DFT results

When orthorhombic Rh5Si3 (Pbam, #55) (r2SCAN structure, axes c < a < b) is calculated with LAK + Boltzmann transport with a constant mean free path (remark: the same calculation in r2SCAN missed its lab check), the normal Hall coefficient at 295 K (low field along a, negative for n-type conduction) is 2.29 ×10⁻¹⁰ m³/C, the initial slope dρ_H/dB of the ordinary Hall resistivity for B ∥ b at 295 K (negative if electron-like) is 2.76 ×10⁻¹⁰ m³/C, the ordinary Hall resistivity per unit field ρH/B at 295 K for weak B along c (negative for electron-like conduction) is 0.230 ×10⁻¹⁰ m³/C and the ordinary ⟨RH⟩ (295 K, B → 0, orientation average) is 1.76 ×10⁻¹⁰ m³/C.
When orthorhombic NbNiAs2 (Pnma, #62) (r2SCAN structure, axes b < a < c) is calculated with r²SCAN + Boltzmann transport with a constant mean free path (remark: this method missed its lab check; the bands' parts of the mean Hall coefficient nearly cancel, so unequal scattering could change even its sign), the normal Hall coefficient at 295 K (low field along a, negative for n-type conduction) is 6.85 ×10⁻¹⁰ m³/C, the initial slope dρ_H/dB of the ordinary Hall resistivity for B ∥ b at 295 K (negative if electron-like) is 2.49 ×10⁻¹⁰ m³/C, the ordinary Hall resistivity per unit field ρH/B at 295 K for weak B along c (negative for electron-like conduction) is -1.51 ×10⁻¹⁰ m³/C and the ordinary ⟨RH⟩ (295 K, B → 0, orientation average) is 2.61 ×10⁻¹⁰ m³/C.
When monoclinic Ca4Pd4Si3 (C2/c, #15) (r2SCAN structure, axes b < c < a) is calculated with PBEsol + Boltzmann transport with a constant mean free path (remark: the same calculation in r2SCAN missed its lab check), the ordinary ⟨RH⟩ (295 K, B → 0, orientation average) is 1.69 ×10⁻¹⁰ m³/C.
When CaNiN (P42/mmc) (r2SCAN structure) is calculated with PBEsol + Boltzmann transport with a constant relaxation time (remark: the same calculation in r2SCAN missed its lab check on Hall coefficients for a constant mean free path; a component's sign depends on the scattering that is assumed; so anisotropic that a polycrystal's value can lie far from the mean; numerically unsure, as it hardly conducts in one direction), the normal Hall coefficient at 295 K (low field along a, negative for n-type conduction) is 4.19 ×10⁻¹⁰ m³/C, the ordinary Hall resistivity per unit field ρH/B at 295 K for weak B along c (negative for electron-like conduction) is 0.116 ×10⁻¹⁰ m³/C and the ordinary ⟨RH⟩ (295 K, B → 0, orientation average) is 2.83 ×10⁻¹⁰ m³/C.
We ran LAK + Boltzmann transport with a constant mean free path on orthorhombic LuIrSi (Pnma, #62) (r2SCAN structure, axes b < a < c) (remark: the same calculation in r2SCAN missed its lab check; the mean Hall coefficient's sign depends on the scattering that is assumed) and found that its normal Hall coefficient at 295 K (low field along a, negative for n-type conduction) is 3.97 ×10⁻¹⁰ m³/C, its initial slope dρ_H/dB of the ordinary Hall resistivity for B ∥ b at 295 K (negative if electron-like) is 0.508 ×10⁻¹⁰ m³/C, its ordinary Hall resistivity per unit field ρH/B at 295 K for weak B along c (negative for electron-like conduction) is -12.0 ×10⁻¹⁰ m³/C and its ordinary ⟨RH⟩ (295 K, B → 0, orientation average) is -2.50 ×10⁻¹⁰ m³/C.
When orthorhombic La3Tl5 (Cmcm, #63) (r2SCAN structure, axes b < a < c) is calculated with HSE06 + Boltzmann transport with a constant mean free path (remark: the same calculation in r2SCAN missed its lab check), the normal Hall coefficient at 295 K (low field along a, negative for n-type conduction) is -5.88 ×10⁻¹⁰ m³/C, the initial slope dρ_H/dB of the ordinary Hall resistivity for B ∥ b at 295 K (negative if electron-like) is -2.24 ×10⁻¹⁰ m³/C, the ordinary Hall resistivity per unit field ρH/B at 295 K for weak B along c (negative for electron-like conduction) is -0.727 ×10⁻¹⁰ m³/C and the ordinary ⟨RH⟩ (295 K, B → 0, orientation average) is -2.95 ×10⁻¹⁰ m³/C.
When hexagonal HfAuGa (P-6m2, #187) (r2SCAN structure) is calculated with HSE06 + Boltzmann transport with a constant mean free path (remark: the same calculation in r2SCAN missed its lab check; the mean Hall coefficient's sign depends on the scattering that is assumed), the normal Hall coefficient at 295 K (low field along a, negative for n-type conduction) is -23.1 ×10⁻¹⁰ m³/C, the ordinary Hall resistivity per unit field ρH/B at 295 K for weak B along c (negative for electron-like conduction) is 21.8 ×10⁻¹⁰ m³/C and the ordinary ⟨RH⟩ (295 K, B → 0, orientation average) is -8.11 ×10⁻¹⁰ m³/C.
When tetragonal Nb5Pd4P4 (I4/m, #87) (r2SCAN structure) is calculated with PBEsol + Boltzmann transport with a constant mean free path (remark: the same calculation in r2SCAN missed its lab check), the normal Hall coefficient at 295 K (low field along a, negative for n-type conduction) is 1.60 ×10⁻¹⁰ m³/C, the ordinary Hall resistivity per unit field ρH/B at 295 K for weak B along c (negative for electron-like conduction) is 5.94 ×10⁻¹⁰ m³/C and the ordinary ⟨RH⟩ (295 K, B → 0, orientation average) is 3.05 ×10⁻¹⁰ m³/C.
We ran PBEsol + Boltzmann transport with a constant mean free path on Ta3Ru5B2 (P4/mbm) (r2SCAN structure) (remark: the same calculation in r2SCAN missed its lab check; so anisotropic that a polycrystal's value can lie far from the mean) and found that its normal Hall coefficient at 295 K (low field along a, negative for n-type conduction) is -5.55 ×10⁻¹⁰ m³/C, its ordinary Hall resistivity per unit field ρH/B at 295 K for weak B along c (negative for electron-like conduction) is 110 ×10⁻¹⁰ m³/C and its ordinary ⟨RH⟩ (295 K, B → 0, orientation average) is 32.9 ×10⁻¹⁰ m³/C.
When rhombohedral P (r2SCAN structure) is calculated with r²SCAN + Boltzmann transport with a constant relaxation time (remark: this method missed its lab check on Hall coefficients for a constant mean free path; without dispersion, so weakly bound layers or chains may lie too far apart; the mean Hall coefficient's sign depends on the scattering that is assumed), the normal Hall coefficient at 295 K (low field along a, negative for n-type conduction) is 25.3 ×10⁻¹⁰ m³/C, the ordinary Hall resistivity per unit field ρH/B at 295 K for weak B along c (negative for electron-like conduction) is 6.96 ×10⁻¹⁰ m³/C and the ordinary ⟨RH⟩ (295 K, B → 0, orientation average) is 19.2 ×10⁻¹⁰ m³/C.
When hexagonal LaRhSn (P-62m, #189) (r2SCAN structure) is calculated with PBEsol + Boltzmann transport with a constant relaxation time (remark: the same calculation in r2SCAN missed its lab check on Hall coefficients for a constant mean free path), the normal Hall coefficient at 295 K (low field along a, negative for n-type conduction) is -0.909 ×10⁻¹⁰ m³/C, the ordinary Hall resistivity per unit field ρH/B at 295 K for weak B along c (negative for electron-like conduction) is 7.90 ×10⁻¹⁰ m³/C and the ordinary ⟨RH⟩ (295 K, B → 0, orientation average) is 2.03 ×10⁻¹⁰ m³/C.
We ran r²SCAN + Boltzmann transport with a constant relaxation time on tetragonal LaIr2B2C (I4/mmm, #139) (r2SCAN structure) (remark: this method missed its lab check on Hall coefficients for a constant mean free path) and found that its normal Hall coefficient at 295 K (low field along a, negative for n-type conduction) is 3.31 ×10⁻¹⁰ m³/C, its ordinary Hall resistivity per unit field ρH/B at 295 K for weak B along c (negative for electron-like conduction) is 0.980 ×10⁻¹⁰ m³/C and its ordinary ⟨RH⟩ (295 K, B → 0, orientation average) is 2.54 ×10⁻¹⁰ m³/C.
When Y6Pt13Al4 (Im-3m) (r2SCAN structure) is calculated with r²SCAN + Boltzmann transport with a constant mean free path (remark: this method missed its lab check), the ordinary low-field Hall coefficient RH at 295 K (negative for electrons) is 4.79 ×10⁻¹⁰ m³/C.
When hexagonal Zr5Sn4 (P63/mcm, #193) (r2SCAN structure) is calculated with r²SCAN + spin-orbit coupling + Boltzmann transport with a constant relaxation time (remark: the same calculation in r2SCAN missed its lab check on Hall coefficients for a constant mean free path; so anisotropic that a polycrystal's value can lie far from the mean), the normal Hall coefficient at 295 K (low field along a, negative for n-type conduction) is 0.195 ×10⁻¹⁰ m³/C, the ordinary Hall resistivity per unit field ρH/B at 295 K for weak B along c (negative for electron-like conduction) is 9.17 ×10⁻¹⁰ m³/C and the ordinary ⟨RH⟩ (295 K, B → 0, orientation average) is 3.19 ×10⁻¹⁰ m³/C.
When YPd5Al2 (I4/mmm) (r2SCAN structure) is calculated with PBEsol + Boltzmann transport with a constant relaxation time (remark: the same calculation in r2SCAN missed its lab check on Hall coefficients for a constant mean free path; the mean Hall coefficient's sign depends on the scattering that is assumed; so anisotropic that a polycrystal's value can lie far from the mean), the normal Hall coefficient at 295 K (low field along a, negative for n-type conduction) is -5.37 ×10⁻¹⁰ m³/C, the ordinary Hall resistivity per unit field ρH/B at 295 K for weak B along c (negative for electron-like conduction) is 0.952 ×10⁻¹⁰ m³/C and the ordinary ⟨RH⟩ (295 K, B → 0, orientation average) is -3.26 ×10⁻¹⁰ m³/C.
When orthorhombic K3Au5Pb (Imma, #74) (r2SCAN structure, axes a < c < b) is calculated with r²SCAN + Boltzmann transport with a constant mean free path (remark: this method missed its lab check; a component's sign depends on the scattering that is assumed; so anisotropic that a polycrystal's value can lie far from the mean), the normal Hall coefficient at 295 K (low field along a, negative for n-type conduction) is -45.2 ×10⁻¹⁰ m³/C, the initial slope dρ_H/dB of the ordinary Hall resistivity for B ∥ b at 295 K (negative if electron-like) is -6.08 ×10⁻¹⁰ m³/C, the ordinary Hall resistivity per unit field ρH/B at 295 K for weak B along c (negative for electron-like conduction) is -31.5 ×10⁻¹⁰ m³/C and the ordinary ⟨RH⟩ (295 K, B → 0, orientation average) is -27.6 ×10⁻¹⁰ m³/C.
When hexagonal Zr5Sn3Se (P63/mcm, #193) (r2SCAN structure) is calculated with HSE06 + Boltzmann transport with a constant mean free path (remark: the same calculation in r2SCAN missed its lab check; the mean Hall coefficient's sign depends on the scattering that is assumed; so anisotropic that a polycrystal's value can lie far from the mean), the normal Hall coefficient at 295 K (low field along a, negative for n-type conduction) is 3.59 ×10⁻¹⁰ m³/C, the ordinary Hall resistivity per unit field ρH/B at 295 K for weak B along c (negative for electron-like conduction) is -11.0 ×10⁻¹⁰ m³/C and the ordinary ⟨RH⟩ (295 K, B → 0, orientation average) is -1.28 ×10⁻¹⁰ m³/C.
We ran HSE06 + Boltzmann transport with a constant relaxation time on Ni13In9 (C2/m) (r2SCAN structure, axes b < c < a) (remark: the same calculation in r2SCAN missed its lab check on Hall coefficients for a constant mean free path) and found that its ordinary ⟨RH⟩ (295 K, B → 0, orientation average) is -0.760 ×10⁻¹⁰ m³/C.
When orthorhombic Ni2Si (Pnma, #62) (r2SCAN structure, axes b < a < c) is calculated with r²SCAN + Boltzmann transport with a constant relaxation time (remark: this method missed its lab check on Hall coefficients for a constant mean free path; the mean Hall coefficient's sign depends on the scattering that is assumed), the normal Hall coefficient at 295 K (low field along a, negative for n-type conduction) is 0.603 ×10⁻¹⁰ m³/C, the initial slope dρ_H/dB of the ordinary Hall resistivity for B ∥ b at 295 K (negative if electron-like) is -2.32 ×10⁻¹⁰ m³/C, the ordinary Hall resistivity per unit field ρH/B at 295 K for weak B along c (negative for electron-like conduction) is 2.90 ×10⁻¹⁰ m³/C and the ordinary ⟨RH⟩ (295 K, B → 0, orientation average) is 0.394 ×10⁻¹⁰ m³/C.
We ran r²SCAN + Boltzmann transport with a constant mean free path on tetragonal SrPdSn3 (I4mm, #107) (r2SCAN structure) (remark: this method missed its lab check; a component's sign depends on the scattering that is assumed; the bands' parts of the mean Hall coefficient nearly cancel, so unequal scattering could change even its sign) and found that its normal Hall coefficient at 295 K (low field along a, negative for n-type conduction) is -0.963 ×10⁻¹⁰ m³/C, its ordinary Hall resistivity per unit field ρH/B at 295 K for weak B along c (negative for electron-like conduction) is 4.70 ×10⁻¹⁰ m³/C and its ordinary ⟨RH⟩ (295 K, B → 0, orientation average) is 0.924 ×10⁻¹⁰ m³/C.
We ran LAK + Boltzmann transport with a constant mean free path on La6Pd13Zn4 (Im-3m) (r2SCAN structure) (remark: the same calculation in r2SCAN missed its lab check) and found that its ordinary low-field Hall coefficient RH at 295 K (negative for electrons) is 1.53 ×10⁻¹⁰ m³/C.
When CaPdSn (Pnma) (r2SCAN structure, axes b < a < c) is calculated with r²SCAN + Boltzmann transport with a constant relaxation time (remark: this method missed its lab check on Hall coefficients for a constant mean free path), the normal Hall coefficient at 295 K (low field along a, negative for n-type conduction) is 2.75 ×10⁻¹⁰ m³/C, the initial slope dρ_H/dB of the ordinary Hall resistivity for B ∥ b at 295 K (negative if electron-like) is -2.44 ×10⁻¹⁰ m³/C, the ordinary Hall resistivity per unit field ρH/B at 295 K for weak B along c (negative for electron-like conduction) is -1.69 ×10⁻¹⁰ m³/C and the ordinary ⟨RH⟩ (295 K, B → 0, orientation average) is -0.458 ×10⁻¹⁰ m³/C.
We ran r²SCAN + Boltzmann transport with a constant relaxation time on orthorhombic BaCd2 (Imma, #74) (r2SCAN structure, axes a < b < c) (remark: this method missed its lab check on Hall coefficients for a constant mean free path; the mean Hall coefficient's sign depends on the scattering that is assumed) and found that its normal Hall coefficient at 295 K (low field along a, negative for n-type conduction) is -0.829 ×10⁻¹⁰ m³/C, its initial slope dρ_H/dB of the ordinary Hall resistivity for B ∥ b at 295 K (negative if electron-like) is 14.6 ×10⁻¹⁰ m³/C, its ordinary Hall resistivity per unit field ρH/B at 295 K for weak B along c (negative for electron-like conduction) is 3.54 ×10⁻¹⁰ m³/C and its ordinary ⟨RH⟩ (295 K, B → 0, orientation average) is 5.78 ×10⁻¹⁰ m³/C.
We ran HSE06 + Boltzmann transport with a constant mean free path on hexagonal Zr5Sb3S (P63/mcm, #193) (r2SCAN structure) (remark: the same calculation in r2SCAN missed its lab check; a component's sign depends on the scattering that is assumed; so anisotropic that a polycrystal's value can lie far from the mean) and found that its normal Hall coefficient at 295 K (low field along a, negative for n-type conduction) is 2.84 ×10⁻¹⁰ m³/C, its ordinary Hall resistivity per unit field ρH/B at 295 K for weak B along c (negative for electron-like conduction) is 19.6 ×10⁻¹⁰ m³/C and its ordinary ⟨RH⟩ (295 K, B → 0, orientation average) is 8.41 ×10⁻¹⁰ m³/C.